* tetragonal Ag1 Ir3 Sn4 Sr2 [P-4m2, No. 115], neutral silver-on-tin antisite defect (site 1 of 3), 30-atom simulation cell, with respect to the elemental phases: DFT-r2SCAN formation energy 1.46 eV
* tetragonal Cu1 Ge2 Ta1 [P4/nmm, No. 129], neutral copper-on-tantalum antisite defect, 32-atom simulation cell, with respect to the elemental phases: SOGGA (remark: doubtful: it includes the strain energy of another functional's geometry) formation energy 2.14 eV
* cubic Au1 C1 Ni3 [Pm-3m, No. 221], neutral nickel-on-carbon antisite defect, 35-atom simulation cell, with respect to the elemental phases: DFT-PBEsol formation energy 2.15 eV
* monoclinic Mg3 O7 Zn4 [C2/m, No. 12], neutral missing zinc atom (site 1 of 2), 42-atom simulation cell, with respect to the elemental phases: DFT-HSE06 (remark: doubtful: it includes the strain energy of another functional's geometry) formation energy 6.35 eV